Task: estimate the optB86b-vdW on r2SCAN geometries result for dissolved Mn in V2N (space group P-31m) (rich limits set by the pure elements or spontaneous vacancies, ignoring other compounds) (remark: the same calculation in r2SCAN missed its lab check).
Answer: equilibrium activation energy for diffusion by the V vacancy mechanism, relative to its most stable site (V-rich limit) 4.88 eV and activation energy for V-vacancy-mediated diffusion at equilibrium under N-rich conditions, referenced to the most stable site 3.24 eV

Q: What does optB86b-vdW on r2SCAN geometries give for Li dissolved in VN (space group P-6m2) (chemical potentials bounded by the elemental phases or spontaneous vacancy formation, competing compounds not considered) (remark: the same calculation in r2SCAN missed its lab check; this route is in doubt)?
A: The equilibrium activation energy for diffusion by the V vacancy mechanism, relative to its most stable site (V-rich limit) is 6.38 eV and the activation energy for V-vacancy-mediated diffusion at equilibrium under N-rich conditions, referenced to the most stable site is 3.65 eV.